DFT results

When lone cesium adatom on suspended monolayer 1H-MoTe$_{2}$ with a molybdenum monovacancy is calculated with HSE06+rVV10 on r2SCAN+rVV10 geometries (remark: the same calculation in r2SCAN+rVV10 missed its lab check), the binding energy at the most stable site, relative to the free atom (positive = bound) is 2.67 eV, the saddle-point energy for permeation relative to the free atom is 0.85 eV, the relative energy of the deepest site (zero: adatom on pristine sheet) is -0.88 eV and the transition-state energy for passing through the sheet, relative to an adatom on the pristine sheet is 2.64 eV.

When the C-H interstitial pair in Mo (Im$\bar{3}$m) (108-site supercell, C–H distance 2.05 Å, 3 shared host neighbors, C coordinated by 6 Mo and H by 4 Mo) is calculated with RPBE on rescaled r2SCAN geometries (remark: not checked against measurements; the interaction reaches far, so further shells and periodic images may matter), the binding energy (positive for attraction) is -0.301 eV.

When the Ti_Al + B_i defect complex in Al (Fm$\bar{3}$m) (2.18 Å pair in a 108-site cell, 4 host atoms common to both first shells, B–Al coordination number 5) is calculated with RPBE on rescaled r2SCAN geometries (remark: not checked against measurements; the interaction reaches far, so further shells and periodic images may matter), the binding energy (positive for attraction) is 0.284 eV.

We ran RPBE-D3(0) on r2SCAN+rVV10 geometries on one O atom on free-standing monolayer h-BN with a four-atom hole (one N and its three neighbours) whose 6 rim atoms are replaced by O (remark: barely checked against measurements) and found that its binding energy at the most stable site (relative to the free atom, positive if bound) is 2.01 eV, its ΔE relative to ½ O$_{2}$, deepest site is 0.87 eV and its ΔE vs a pristine-sheet adatom (deepest site) is -0.41 eV.

When the Ta_Ru + O_i defect complex in Ru (P6$_{3}$/mmc) (96-site cell, 1.91 Å separation, no common host neighbours, O with 3 Ru neighbours) is calculated with r²SCAN (remark: not checked against measurements), the binding energy (positive for attraction) is 0.406 eV.

When the F-O pair (F off-centre on a vacant Ni site and O off-centre on a vacant Ni site) in NiAl (Pm-3m) (CsCl type structure, 108-site supercell, 2.39 Å apart, on lattice sites 4.05 Å apart, sharing 2 host neighbours, F beside 2 Al, O beside 4 Al and 1 Ni) is calculated with r²SCAN (remark: not checked against measurements; may include binding to the vacancies beside the guests; the interaction reaches far, so further shells and periodic images may matter), the binding energy (positive for attraction) is 0.546 eV.

When Ag on free-standing pristine 1L 1H-WSe$_{2}$ under +4% biaxial strain (tensile) is calculated with r2SCAN+rVV10 (remark: this method missed its lab check), the binding energy at the most stable site, relative to the free atom (positive = bound) is 0.75 eV, the saddle-point energy for permeation relative to the free atom is 1.59 eV, the relative energy of the deepest site (zero: Ag atom in its bulk) is 2.42 eV and the energy change on moving one Ag atom from the bulk to the transition state for crossing the sheet is 4.75 eV.

When one H atom on free-standing graphene with a six-atom hole (one ring) whose 6 rim atoms each carry one H is calculated with r2SCAN+rVV10 (remark: barely checked against measurements), the binding energy at the most stable site (relative to the free atom, positive if bound) is 2.03 eV, the ΔE relative to ½ H$_{2}$, deepest site is 0.29 eV and the ΔE vs a pristine-sheet adatom (deepest site) is -1.18 eV.

We ran rev-vdW-DF2 on r2SCAN+rVV10 geometries on one Sr atom on free-standing monolayer 1T-PtSe2 with one Se vacancy in the upper face (remark: the same calculation in r2SCAN+rVV10 missed its lab check) and found that its binding energy at the most stable site, relative to the free atom (positive = bound) is 3.82 eV, its saddle-point energy for permeation relative to the free atom is -1.48 eV, its relative energy of the deepest site (zero: adatom on pristine sheet) is -1.59 eV and its transition-state energy for passing through the sheet, relative to an adatom on the pristine sheet is 0.76 eV.

We ran PBEsol on rescaled r2SCAN geometries on the Zn-Cl pair (Zn on Cu's site and Cl on Cu's site) in Cu (Fm-3m) (108-site supercell, 2.87 Å apart, on lattice sites 2.53 Å apart, sharing 4 host neighbours) (remark: the same calculation in r2SCAN missed its lab check on indium's pairs in Cu and Ag) and found that its binding energy (positive for attraction) is 0.002 eV.

We ran PBEsol on rescaled r2SCAN geometries on the Ru_Co + O_i defect complex in Co (Fm$\bar{3}$m) (N = 108 sites, r = 3.07 Å, 3 common host neighbours, CN(O) = 6 Co, moments aligned parallel) (remark: not checked against measurements) and found that its binding energy (positive for attraction) is -0.045 eV.

When individual Ca atom on a free-standing 1H-WS$_{2}$ membrane with a hole of one W atom and the six S atoms bonded to it is calculated with rev-vdW-DF2 on r2SCAN+rVV10 geometries (remark: the same calculation in r2SCAN+rVV10 missed its lab check; the empty opening is metastable), the binding energy at the most stable site, relative to the free atom (positive = bound) is 5.22 eV, the saddle-point energy for permeation relative to the free atom is -4.64 eV, the relative energy of the deepest site (zero: adatom on pristine sheet) is -4.36 eV and the transition-state energy for passing through the sheet, relative to an adatom on the pristine sheet is -3.78 eV.

We ran rev-vdW-DF2 on r2SCAN+rVV10 geometries on one F atom on free-standing graphene with a divacancy whose 4 rim atoms are replaced by N (remark: barely checked against measurements) and found that its binding energy at the most stable site (relative to the free atom, positive if bound) is 2.05 eV, its ΔE relative to ½ F$_{2}$, deepest site is -0.88 eV and its ΔE vs a pristine-sheet adatom (deepest site) is -0.16 eV.

We ran HSE06+rVV10 on r2SCAN+rVV10 geometries on lone aluminum atom on a free-standing one-layer 1H-MoS$_{2}$ membrane with a small pore of two neighbouring missing S columns (remark: the same calculation in r2SCAN+rVV10 missed its lab check; at its deepest site the atom has taken the place of one Mo, which it pushed off) and found that its binding energy at the most stable site, relative to the free atom (positive = bound) is 3.62 eV and its relative energy of the deepest site (zero: adatom on pristine sheet) is -1.93 eV.

We ran RPBE on r2SCAN+rVV10 geometries on single Ga atom on suspended single-layer 1H-MoTe$_{2}$ with one V_Te in the top face (remark: the same calculation in r2SCAN+rVV10 missed its lab check) and found that its binding energy at the most stable site, relative to the free atom (positive = bound) is 2.47 eV, its saddle-point energy for permeation relative to the free atom is 0.81 eV, its relative energy of the deepest site (zero: adatom on pristine sheet) is -1.71 eV and its transition-state energy for passing through the sheet, relative to an adatom on the pristine sheet is 1.57 eV.

When one Si atom on free-standing monolayer 1H-MoS$_{2}$ with a double S vacancy spanning both faces at minimum separation is calculated with r2SCAN+rVV10 (remark: barely checked against measurements), the binding energy at the most stable site (relative to the free atom, positive if bound) is 4.20 eV.

When the fluorine-oxygen complex with each atom occupying its own iridium vacancy in an off-centre position in Ir (Fm$\bar{3}$m) (108-site cell, pair separation 2.36 Å (lattice sites 2.72 Å apart), no host neighbours in common, CN(F–Ir) = 3, CN(O–Ir) = 2) is calculated with PBEsol on rescaled r2SCAN geometries (remark: the same calculation in r2SCAN missed its lab check on indium's pairs in Cu and Ag; may include binding to the vacancies beside the guests; the interaction reaches far, so further shells and periodic images may matter), the binding energy (positive for attraction) is 0.616 eV.